Calculated properties

## Ti₃SnO₈ (C222, no. 21)
DFT-LDA results
ΔH_mix relative to TiO₂ (I41/amd) and SnO₂ (I41/amd): 24.66 meV/atom

## TiSnO₄ (I4̄m2, no. 119)
LAK results
remark: doubtful: it includes the strain energy of another functional's geometry
ΔH_mix relative to TiO₂ (I41/amd) and SnO₂ (I41/amd): 28.71 meV/atom